First-principles data

| crystal | space group | system | method | remark | smallest nearest-neighbour separation between copper atoms [Å] | minimum Cu–Al nearest-neighbor distance [Å] | smallest nearest-neighbour separation between aluminum atoms [Å] |
|---|---|---|---|---|---|---|---|
| Cu<sub>2</sub>Al<sub>3</sub> | P-3m1, trigonal | aluminum atoms randomly occupying copper lattice sites, 6.0 per 100 lattice sites, or 15% of the Cu sites | PBEsol | a cell changed shape, which a film might not allow; it may no longer have this structure | 2.57 | 2.36 | 2.51 |